According to r2SCAN, lead cadmium telluride (Pb4CdTe5) [C2/m, #12] (remark: doubtful) has an electron effective mass m* of 0.15 m0.